Computed values

Within DFT-PBEsol, tetragonal Fe₃AlSi₂ (space group P4/mmm, tetragonal) is found to have a bulk modulus of 239 GPa.
Within HSEsol, a neutral Cu vacancy (V_Cu) in tetragonal Hf₄RhCu (space group P4/mmm, tetragonal) (24-atom cell) is found to have a density of states within about 0.4 eV of the Fermi level of 0.540 states/eV per atom.
Within r2SCAN+SOC, neutral Mg on the Pt site (Mg_Pt) in tetragonal SrMgPt₂Sn (space group I4̄m2, tetragonal) (25-atom cell, from the pure elements) (remark: doubtful: it includes the strain energy of another functional's geometry) is found to have a defect formation energy of 1.80 eV.
Within DFT (LDA), Sn incorporated on the In sublattice (Sn_In) (next to 4 Ga and 8 In) in tetragonal In₆GaBi (space group P4/mmm, tetragonal) (1 in 24) (remark: doubtful: it includes the strain energy of another functional's geometry) is found to have a substitution energy of 0.43 eV.